First-principles data

[r2SCAN with HSE06 band edges + a hydrogenic model with r2SCAN's band mass] cubic In₂O₃, Cl-on-O substitution (Cl_O), at the chemical-potential limit giving the lowest formation energy, Δμ(Cl) = -1.86 eV, Δμ(O) = -3.01 eV (elemental references) (remark: not converged with the cell's size; not checked against measurements): defect formation energy of the 0 charge state for E_F at the valence band edge = 1.43 eV
[r2SCAN with HSE06 band edges] α-Si₃N₄ in P31c, no. 159, Fe-on-Si substitution (Fe_Si), Wyckoff 6c, CN = 4 (N), d_avg = 1.74 Å, growth conditions minimizing the formation energy, with μ_Fe − μ_Fe(element) = 0 eV and μ_Si − μ_Si(element) = -1.6 eV (remark: an unsure finite-size correction; not checked against measurements): defect formation energy of the -3 charge state for E_F at the valence band edge = 15.57 eV, defect formation energy of the -4 charge state for E_F at the valence band edge = 21.85 eV
[r2SCAN with HSE06 band edges] α-Al₂O₃ in R-3c, no. 167, Mo in an interstitial position (Moᵢ), under the most favourable growth conditions for the dopant, Δμ_Mo = 0 eV relative to the elemental phase (remark: a lower state may be missing; not checked against measurements): defect formation energy of the +1 charge state for E_F at the valence band edge = 5.85 eV, defect formation energy of the 0 charge state for E_F at the valence band edge = 11.93 eV, defect formation energy of the -1 charge state for E_F at the valence band edge = 20.10 eV, defect formation energy of the -2 charge state for E_F at the valence band edge = 28.38 eV, defect formation energy of the -3 charge state for E_F at the valence band edge = 35.60 eV, defect formation energy of the -4 charge state for E_F at the valence band edge = 43.45 eV
[r2SCAN+rVV10 with HSE06 band edges] 2H-WSe₂, Ni-on-W substitution (Ni_W), at the chemical-potential limit giving the lowest formation energy, Δμ(Ni) = -0.5 eV, Δμ(W) = -1.26 eV (elemental references) (remark: not checked against measurements): defect formation energy of the +2 charge state for E_F at the valence band edge = 2.88 eV, defect formation energy of the +1 charge state for E_F at the valence band edge = 2.53 eV, defect formation energy of the 0 charge state for E_F at the valence band edge = 2.70 eV, defect formation energy of the -1 charge state for E_F at the valence band edge = 3.41 eV, defect formation energy of the -2 charge state for E_F at the valence band edge = 4.68 eV, defect formation energy of the -3 charge state for E_F at the valence band edge = 6.45 eV
[r2SCAN with HSE06 band edges] zinc-blende GaAs, Bi-on-Ga substitution (Bi_Ga), at the chemical-potential limit giving the lowest formation energy, Δμ(Bi) = 0 eV, Δμ(Ga) = -0.85 eV (elemental references) (remark: not checked against measurements): defect formation energy of the +2 charge state for E_F at the valence band edge = 0.81 eV, defect formation energy of the +1 charge state for E_F at the valence band edge = 1.04 eV, defect formation energy of the 0 charge state for E_F at the valence band edge = 1.81 eV, defect formation energy of the -1 charge state for E_F at the valence band edge = 3.74 eV, energy of defect formation with the Fermi level at the gap centre = 1.72 eV
[r2SCAN with HSE06 band edges + a polaron self-interaction correction] ceria (CeO₂) in Fm-3m, no. 225, As in an interstitial position (Asᵢ), under the most favourable growth conditions for the dopant, Δμ_As = 0 eV relative to the elemental phase (remark: a lower state may be missing; not checked against measurements): defect formation energy of the +2 charge state for E_F at the valence band edge = -0.17 eV
[r2SCAN with HSE06 band edges] rhombohedral BaTiO₃ in R3m, no. 160, As in an interstitial position (Asᵢ), under the most favourable growth conditions for the dopant, Δμ_As = 0 eV relative to the elemental phase (remark: a lower state may be missing; not checked against measurements): defect formation energy of the +4 charge state for E_F at the valence band edge = -2.91 eV, defect formation energy of the +3 charge state for E_F at the valence band edge = -1.83 eV, defect formation energy of the +2 charge state for E_F at the valence band edge = 1.65 eV, defect formation energy of the +1 charge state for E_F at the valence band edge = 4.29 eV, defect formation energy of the 0 charge state for E_F at the valence band edge = 7.71 eV, defect formation energy of the -1 charge state for E_F at the valence band edge = 10.66 eV
[r2SCAN with HSE06 band edges] Pb2ZrTiO6 in R3m, C on Pb's site, on the 3a site with 9 O neighbours at a mean 2.77 Å, in the growth that favours it most, with chemical potentials relative to the elements of -0.09 eV for C and 0 eV for Pb (remark: not checked against measurements): defect formation energy of the +2 charge state for E_F at the valence band edge = -1.80 eV, defect formation energy of the 0 charge state for E_F at the valence band edge = 3.76 eV, defect formation energy of the -1 charge state for E_F at the valence band edge = 7.52 eV, defect formation energy of the -3 charge state for E_F at the valence band edge = 12.57 eV, energy of defect formation with the Fermi level at the gap centre = 2.08 eV